Simulation summary

MgCa3LiB3N6 (R-3m)
functional: BLYP
calculated energy gap: 2.05 eV

ZrSiO (P4/nmm)
functional: DFT (PBEsol)
calculated energy gap: 0.00 eV

GaIn2N2As (P3m1), +1% uniaxial strain along [0001]
functional: DFT (PBEsol)
calculated energy gap: 0.00 eV

TaMnRhAl (F-43m), on the lattice of TaMnCoAl
functional: DFT (PBEsol)
calculated energy gap: 0.00 eV

fluorite TiO2 (Fm-3m)
functional: PW91
calculated energy gap: 1.13 eV
experimental value: TiO2 (phase not stated): band gap = 3.05 eV (above 800 K)

ScGaLu2O6 (P-6m2)
functional: vdW-DF2
calculated energy gap: 2.92 eV

WMoSe2Te2 (P3m1)
functional: DFT (PBEsol)
calculated energy gap: 0.53 eV

Al2MnB6 (R-3m)
functional: DFT (PBEsol)
calculated energy gap: 0.00 eV

Zn2Hg2CdS5 (Imm2)
functional: PBE+D3
calculated energy gap: 0.65 eV

wurtzite ZnS (P63mc)
functional: DFT (PBE)
calculated energy gap: 2.29 eV
experimental value: band gap = 3.91 eV (2H, 2 K, gap at Gamma)

YLaMgO4 (I4mm)
functional: DFT-LDA
calculated energy gap: 2.66 eV

K2Te (Fm-3m), +1% biaxial strain in the (110) plane
functional: GW (G0W0@LDA)
calculated energy gap: 3.43 eV

LiOH (R3m), -4.5% uniaxial strain along [0001]
functional: GW (G0W0@PBE)
calculated energy gap: 7.76 eV

ZnGeO2 (P4mm), at 1 GPa
functional: HSE06@PBE
calculated energy gap: 2.12 eV

AlInO3 (R3c)
functional: DFT (PBE)
calculated energy gap: 2.28 eV

GeSi2 (P3m1)
functional: r²SCANh
calculated energy gap: 1.22 eV